Simulation summary

- monoclinic Ca8Mg2Zn in C2/m, #12: r2SCAN meta-GGA real part of the dielectric function at 633 nm -8.4, ε_2 at 633 nm 5.5